Crystal  Symmetry  Theory  Volume per atom [Å^3/atom]
Y2Sc2InN5  I4mm, tetragonal  PBE  13.3